DFT results

compound & symmetry & system & method & mean atomic volume [A^3/atom] \\
\hline
SnHfS3Te & P3m1 & - & LDA & 23.3 \\
C3Mo4Ta2 & C2/m & biaxially strained by -0.8% in the (001) plane & r²SCAN & 12.8 \\
Cu2MnPt & P4/mmm & pressurized to 2.5 GPa & BEEF-vdW & 13.7 \\
W5Si3 & I4/mcm & -0.8% biaxial strain in the (110) plane & GGA-PBEsol & 14.0 \\
N3W2Zr2 & C2/m & - & HISS & 12.1 \\
InIr2O7Y & Imma & - & SevenNet-l3i5 (machine-learned potential) & 12.0 \\
MnNi4Pd2Pt & P4/mmm & - & OFR2 & 12.5 \\
HgSSeZn & P3m1 & biaxially strained by -1.5% in the (10-10) plane & MACE-MPA-0+D3(BJ) (machine-learned potential) & 24.0 \\
KIn3As2Se2 & P-4m2 & - & r²SCAN & 32.0 \\
Co3Ir3Mo2 & Pm & uniaxial strain ∥ [100]: +1% & PET-OMat-S (machine-learned potential) & 13.3 \\
AgGaPb2S4 & Pmn21 & - & GGA-PBEsol & 26.4 \\
Co8Cr & I4/mmm & - & GAM & 11.5 \\